DFT results

sapphire (Al₂O₃), complex formed by hydrogen at an interstitial site and a magnesium atom occupying an aluminum lattice site, charge +1, spin 1/2, about C1 symmetry, nucleus: Al with 6 O at 1.84 to 2.05 Å, 1.99 Å from the atom with the most spin by hybrid DFT (HSE06) (remark: this charge is never the stable one; the isotropic part lacks core polarization) => isotropic ²⁷Al hyperfine coupling a -12.8 MHz, axial ²⁷Al hyperfine coupling b (A∥ = a + 2b) 0.95 MHz
wurtzite AlN in P63mc, Si on N's site, charge 0, spin 1/2, about C1 symmetry, nucleus: Al with 4 N at 1.87 to 1.90 Å, 4.84 Å from the atom with the most spin, mean of 2 alike by DD-PBE0 on HSE06 geometries (remark: rough, as it's sensitive to the k-mesh; the isotropic part lacks core polarization) => isotropic ²⁷Al hyperfine coupling a 5.30 MHz, axial ²⁷Al hyperfine coupling b (A∥ = a + 2b) 1.76 MHz